1. Nb2Sc3C4 (No. 12): DFT (r2SCAN) V/N 13.6 Å3/atom
2. BaSr3Pd (I4mm): r2SCAN+rVV10 elastic shear modulus 9.8 GPa, elastic modulus 24.2 GPa, Poisson's ratio ν 0.23, mass per unit volume 3.59 g/cc, bulk modulus 14.6 GPa, universal anisotropy index (5G_V/GR + KV/KR − 6) 0.19
3. CoMnTaTi (No. 216): DFT (r2SCAN) optical absorption per unit volume of a small spherical particle in water between 400 and 700 nm 8.0 μm²/μm³, optical absorption per unit volume of a small spherical particle in water between 700 and 1350 nm 3.9 μm²/μm³
4. LaNi4Zn8 (I4/mmm): DFT (r2SCAN) mean Bader charge on lanthanum atoms 1.45 e, mean Bader charge on nickel atoms -0.40 e, mean Bader charge on zinc atoms 0.02 e
5. NiCe2Se4 (No. 11): DFT (r2SCAN) distance between the nearest nickel and selenium atoms 2.30 Å, distance between the nearest cerium and selenium atoms 2.96 Å
6. LiMnPaO5 (C2/c): hybrid DFT (HSE06) calculated minimum vertical gap between the valence and conduction bands 3.30 eV, calculated band-gap energy (incl. SOC) 3.27 eV
7. InIr4La8 (No. 12): DFT (r2SCAN) (remark: metallic, and in good metals electrons carry most of the heat) Pugh ratio (K/G) 3.16, compressional wave velocity 2.86 km s⁻¹, transverse elastic wave velocity vt 1.35 km s⁻¹, mean sound velocity vm 1.52 km s⁻¹, θ_Debye 144 K, lower limit of lattice thermal conductivity 0.31 W/m-K
8. C10H12N2O4S (No. 2): r2SCAN+rVV10 electron effective mass m* 2.70 m₀
9. Sc3Pd2Ga (P4/mmm): DFT (r2SCAN) bulk modulus B 106 GPa
10. SrP2O6 (P21/c): DFT (r2SCAN) mh* (∥ c) 10 m₀, hole eff. mass (b direction) 21 m₀
11. Ti8O2N3 (No. 12): DFT (r2SCAN) real dielectric function ε1(633 nm) -4.4, imaginary relative permittivity (2nk) at 633 nm 25
12. MnPuO6H2 (No. 8): r2SCAN+U mean Bader charge on manganese atoms 1.91 e, mean Bader charge on plutonium atoms 2.84 e, mean Bader charge on oxygen atoms -1.00 e, mean Bader charge on hydrogen atoms 0.64 e